At the rev-vdW-DF2 level, the reaction of adsorbed BH3 with adsorbed Cl to give adsorbed BH2 and adsorbed HCl on Mo(110) pre-covered with 8.9 Cl atoms per nm² (1.12 nm² cell) (remark: this method missed its lab check on clean surfaces' barriers; the layer rearranges into a higher form than its reference, and a lower one may exist) shows an activation barrier with respect to the separately adsorbed reactants of 1.16 eV and an Ea of the reverse step, with the products adsorbed apart as the reference of 0.76 eV.
According to RPBE//rev-vdW-DF2, the ligand-elimination step Ru(C2H5)* + H* → Ru* + C2H6* on Ru(10-11) (remark: the saddle is only one stage's, and another may be higher; DFT didn't follow the whole path) has an activation barrier with respect to the separately adsorbed reactants of 0.95 eV.